First-principles data

InGaZnO4 (amorphous), O vacancy holding one H (charge 0; as H on metal; the missing O was bonded to 1 In, 1 Ga and 1 Zn; nearest metals Ga at 1.8 Å, In at 2.0 Å, Zn at 2.5 Å, Zn at 2.8 Å and Ga at 3.6 Å) by HSE06 on r2SCAN geometries (remark: not checked against measurements; a learned potential made the glass; it may ionize in a larger cell; this form is never the stable one in HSE06) => standard deviation of the full EPR spectrum due to In, Ga and H hyperfine splittings 626.7 mT, square root of the second central moment of the full EPR spectrum due to In, Ga and H hyperfine interactions without the nucleus contributing most 15.3 mT, normalized participation ratio of the spin density (~170-atom cell) 0.025
gas-phase ion-pair process e⁻ + SnF(OH) → SnF⁺ + OH⁻ + e⁻ by B2GP-PLYP-D3(BJ)//ωB97X-D3(BJ) (remark: not checked against measurements) => Eth (thermochemical, 0 K) 9.60 eV
α-quartz SiO2 in P3221, Be on Si's site, charge -1, spin 1/2, about C1 symmetry, nucleus: O with 1 Si at 1.61 Å and 1 Be at 1.65 Å, with the most spin by PBEsol on HSE06 geometries (remark: the sign means little, as η is near 1) => eQV_zz/h at the ¹⁷O nucleus 6.95 MHz
elementary step Al(C2H5)3Cl* → Al(C2H5)3* + Cl* at the Al/Rh-terminated (110) surface of RhAl by optB88-vdW//rev-vdW-DF2 (remark: this method puts whole depositions too far uphill) => reaction energy with each species adsorbed separately -0.49 eV
the gas-phase reaction WCl5 + NH3 → WCl4(NH2) + HCl by transition-state theory on PBE0-D3(BJ) (remark: not checked against measurements; spin-orbit coupling is treated only roughly; the barrier from the reactants' complex may be much higher) => log10 k_eff (s⁻¹) per molecule at 100 Pa co-reactant pressure and 200 °C 1.0, log10 k_eff (s⁻¹) per molecule at 100 Pa co-reactant pressure and 300 °C 1.3, log10 k_eff (s⁻¹) per molecule at 100 Pa co-reactant pressure and 400 °C 1.5
gas-phase dissociative ionization e⁻ + SiH2(tBu) → SiH2⁺ + tBu + 2 e⁻ by PBE0-D3(BJ)//ωB97X-D3(BJ) (remark: not checked against measurements) => Eth (thermochemical, 0 K) 11.36 eV
cubic cobalt monosilicide in P2_13, cubic, suspended (100)-oriented film, 0.66 nm in thickness,, 12 layers of atoms, each face ending in cobalt and silicon, cut 1.32 Å above the Co/Si layer beneath by PBEsol on rescaled r2SCAN geometries (remark: this method missed its lab check on elements' work functions) => Φ 4.72 eV
gas-phase dissociation Sb(OEt)2⁺ → Sb(OEt) + OEt⁺ (rearranged) by ωB97M-V//ωB97X-D3(BJ) (remark: not checked against measurements) => D(0 K) 2.26 eV
monoclinic HfO2(001)/amorphous SiO2 stack, O atom (bonded to 2 Hf at 1.89 to 2.03 Å with an angle of 113°; 4.5 Å from the defect's centre; 0.3 Å into the monoclinic HfO2 from the interface) at an O vacancy with added 2 H (charge 0; 0.3 Å into the amorphous SiO2 from the interface) in a stack by HSE06 ΔSCF (remark: atoms' shifts narrowly missed their lab check; one small model of the interface; atoms move off their sites) => O 1s binding energy shift with respect to the average peak position within the monoclinic HfO2 without the defect -0.67 eV
Ni at the (10-12)[1-210] symmetric tilt grain boundary in hcp Ru, solute in place of Ru, solute density per area 1.46 nm⁻² by r2SCAN meta-GGA => nearest-neighbor Ni-Ru distance (shortest) 2.50 Å, Q_Bader of solute Ni -0.02 e, dilation normal to the GB plane relative to the clean GB -0.05 Å
reaction AlCpCl* → Al(Cp)* + Cl* on Al/Ir-terminated IrAl(110) by rev-vdW-DF2 => Al-Cl bond length in the transition state (breaking bond) 2.77 Å, ν‡ (magnitude of the imaginary frequency, fixed slab) 64 cm-1, net Bader charge of the adsorbate at the transition state 0.45 e, ΔZPE‡ (forward) 0.01 eV
Ge(111), with one H on each top Ge atom, etch step (*Ge)SiHF2 + H2O(g) → *GeH + SiHF2(OH)(g) (H2O breaking the last Si-Ge back bond), 1.25 nm² cell by HSE06-D3(BJ)//r2SCAN+rVV10 with a CCSD(T) cluster correction (remark: not checked against measurements) => adsorption energy of the pre-reaction complex (negative if exothermic) -0.19 eV, ΔE_rxn with reactants and products at infinite separation -0.88 eV, reaction energy before product desorption (relative to isolated reactants) -1.08 eV, energy required to desorb the volatile reaction product 0.20 eV
gas-phase reaction BMe2(OMe) → BMe(OMe) + Me by r2SCAN-D4//PBE0-D3(BJ) (remark: not checked against measurements) => bond dissociation energy at 298 K (as an enthalpy) 397.4 kJ mol⁻¹
clean Mo(110), reaction HfCl4 → HfCl3* + Cl* at a full inhibitor layer of bis(dimethylamino)dimethylsilane (bound by SiMe2(NMe2)2 → SiC6H17N2* + ½ H2; 2.0 per nm²), supercell area 1.54 nm², p_gas = 10 Pa by transition-state theory on rev-vdW-DF2//r2SCAN+rVV10 (remark: not checked against measurements; from a constrained structure, not a true saddle; the inhibitors move aside, over an unknown barrier; the top may be a constrained point on the way into the layer; with estimated vibrations) => activation energy of the reaction from the adsorbed state, from the local Arrhenius slope at 250 °C 0.72 eV, decadic logarithm of the rate coefficient in s⁻¹ for reaction out of the adsorbed state at 250 °C 5.9, decadic logarithm of the reverse reaction rate constant, k in s⁻¹, at 250 °C -5.9, log10 of the reactive sticking coefficient at 250 °C -7.3
wurtzite zinc monoxide, Cd substituting for Zn, neutral, defect concentration 1 × 10²⁰ cm⁻³ by HSE06 (partly with r2SCAN force constants) + T-matrix and Boltzmann transport (remark: the same calculation in r2SCAN missed its lab check; the longest shear waves are probably too slow) => mean defect-induced phonon scattering rate at 0.5 THz 0.019 ns⁻¹, mean defect-induced phonon scattering rate at 1 THz 0.36 ns⁻¹
hydrogenated amorphous silicon carbonitride (a-SiCN:H, 39 at.% H, Si36N22C28H54 cell), one H2O molecule, in the limiting constriction of one cell, whose centre lies 2 Å from the nearest atom of the undistorted network, shortest contact 1.92 Å for H···H by r2SCAN+rVV10 (remark: not checked against measurements; the glass is a bond-switching model; for the intact gas, which may also react with the glass) => permeation energy barrier ΔE_perm (top of the easiest pathway through the glass, with the free gas as zero) -0.19 eV, ETS − E_min for diffusion (TS: highest point of the easiest path through the glass, min: lowest-energy site) 0.28 eV, ΔE_ZPE for the barrier to permeation 0.07 eV